Computed values

Task: estimate the r2SCAN+SOC result for Mn1 Zn1 (P4/mmm, #123).
Answer: N(E) within ~0.2 eV of E_F 0.462 states/eV per atom, largest atomic spin magnetic moment 3.792 Bohr magnetons and magnitude of the largest atomic orbital magnetic moment 0.001 Bohr magnetons
In the lab, Mn0.50Zn0.50 (alloy, β1, CsCl type, Pm-3m) shows an ordered moment of 3.4 μB (for Mn, canted, total Mn moment, neutron diffraction).

Task: estimate the MACE-MPA-0 (machine-learned potential) result for Ga1 Pd1 V6 (Pm-3, #200).
Answer: Voigt–Reuss–Hill shear modulus 47.49 GPa, VRH Young's modulus 127.7 GPa, elastic stiffness coefficient c11 196.7 GPa, elastic stiffness coefficient c12 107.5 GPa, elastic stiffness coefficient c44 49.53 GPa and Hill-averaged Poisson ratio 0.345